Computed values

AlB3N4 (P-43m), -1.5% uniaxial strain along [110]
functional: r²SCAN
density: 3.464 g/cc
average nearest-neighbor distance ⟨dNN⟩: 1.626 Å
shortest Al–neighbor distance in the first coordination shell: 1.766 Å
longest center-to-vertex distance in the Al coordination polyhedron: 1.772 Å
avg. transverse strain εT: 0.264 %

Pb4HgSTe4 (R3m)
functional: r²SCAN
density: 6.260 g/cc
average nearest-neighbor distance ⟨dNN⟩: 2.949 Å
unit-cell parameter a: 4.515 Å
unit-cell parameter c: 70.85 Å
⟨d⟩ from the Pb site to its 4 NNs: 3.112 Å

Hf2Pb (Cmcm)
functional: r²SCAN
density: 13.96 g/cc
average nearest-neighbor distance ⟨dNN⟩: 3.065 Å
unit-cell parameter a: 4.018 Å
b: 14.36 Å
unit-cell parameter c: 4.650 Å
Hf-site bond distance averaged over the first neighbor shell: 3.225 Å

ordered WSi0.5Ge0.5 (Cmmm, #65)
functional: r²SCAN
density: 13.02 g/cc
average nearest-neighbor distance ⟨dNN⟩: 2.549 Å
unit-cell parameter a: 3.269 Å
b: 4.589 Å
unit-cell parameter c: 7.961 Å
⟨d⟩ from the W site to its 12 NNs: 2.810 Å

Hf3PbO8 (P-43m)
functional: r²SCAN
density: 10.62 g/cc
average nearest-neighbor distance ⟨dNN⟩: 2.109 Å
unit-cell parameter a: 5.145 Å
⟨d⟩ from the Pb site to its 4 NNs: 2.064 Å

CH4 (I-43m, #217), at a pressure of 1 GPa
functional: HSE06+D3
remark: doubtful: the pseudopotential, basis or grid may have caused an error
density: 0.666 g/cc

KInO2 (P63/mmc)
functional: r²SCAN
remark: doubtful: two programs disagree under PBEsol
density: 5.307 g/cc

CdHOBr (P63mc, #186)
functional: r²SCAN
density: 5.288 g/cc
average nearest-neighbor distance ⟨dNN⟩: 1.763 Å
unit-cell parameter a: 3.767 Å
unit-cell parameter c: 10.70 Å
⟨d⟩ from the Cd site to its 3 NNs: 2.303 Å